First-principles data

ScZrInGa [P4mm]; hybrid DFT (HSE06) (remark: doubtful); mean Fermi velocity 5.474 10⁵ m/s
AgPtY2 [P4/mmm, no. 123]; HSEsol; mean Fermi velocity 6.216 10⁵ m/s
Pt2YMg [P4/mmm, no. 123]; DFT (PBEsol) (remark: doubtful); mean Fermi velocity 6.874 10⁵ m/s
tetragonal CeC2 [I4/mmm]; DFT-LDA; mean Fermi velocity 1.409 10⁵ m/s
AgRuScY [P4mm, no. 99]; hybrid DFT (HSE06) (remark: doubtful); mean Fermi velocity 6.350 10⁵ m/s
AgCu3 [P4/mmm]; HSE03 (remark: doubtful); mean Fermi velocity 12.40 10⁵ m/s
RhIr3 [Pm-3m, no. 221]; DFT (r2SCAN) (remark: doubtful); mean Fermi velocity 5.843 10⁵ m/s
AuMgSr2 [P4/mmm, no. 123]; DFT (PBEsol) (remark: doubtful); mean Fermi velocity 4.077 10⁵ m/s
SnRuSc2 [P4/mmm, no. 123]; hybrid DFT (HSE06); mean Fermi velocity 6.312 10⁵ m/s
BiSnInMg [P4mm, no. 99]; MGGAC (remark: doubtful); mean Fermi velocity 9.054 10⁵ m/s
FeMoV2 [Fm-3m, no. 225]; DFT (r2SCAN) (remark: doubtful); mean Fermi velocity 2.527 10⁵ m/s
RhMnHf2 [P4/mmm, no. 123]; optB88-vdW (remark: doubtful); mean Fermi velocity 3.256 10⁵ m/s